Calculated properties

reaction Mo((CH3)3CN)2Cl2(g) + 3 H2(g) → Mo(s) + 2 CH3CN(g) + 4 CH4(g) + 2 HCl(g) / r²SCAN+rVV10//rev-vdW-DF2 (remark: this method missed its lab check, putting depositions too far uphill) / electronic energy of reaction: 1.45 eV / ΔG_rxn (200 °C, each gas at 1 bar): -1.68 eV / ΔG_rxn (300 °C, each gas at 1 bar): -2.31 eV / ΔG_rxn (400 °C, each gas at 1 bar): -2.93 eV
reaction Ru(acac)2(CO)2(g) + 2 Al(CH3)3(g) → Ru(s) + 2 Al(acac)(CH3)2(g) + 3/4 Hacac(g) + 1/4 CO2(g), Hacac: acetylacetone (enol), acac: acetylacetonate / rev-vdW-DF2 (remark: this method missed its lab check, putting depositions too far uphill) / electronic energy of reaction: -4.61 eV / ΔG_rxn (200 °C, each gas at 1 bar): -4.15 eV / ΔG_rxn (300 °C, each gas at 1 bar): -4.07 eV / ΔG_rxn (400 °C, each gas at 1 bar): -4.00 eV
reaction Rh(hfac)(CO)2(g) + 3 (CH3)2NNH2(g) → Rh(s) + 3 CH3NCH2(g) + 3 HCN(g) + 4 CO(g) + 1/2 H2(g) + 6 HF(g), hfac: hexafluoroacetylacetonate / optB88-vdW//rev-vdW-DF2 (remark: this method missed its lab check, putting depositions too far uphill) / electronic energy of reaction: 5.26 eV / ΔG_rxn (200 °C, each gas at 1 bar): -5.18 eV / ΔG_rxn (300 °C, each gas at 1 bar): -7.11 eV / ΔG_rxn (400 °C, each gas at 1 bar): -9.04 eV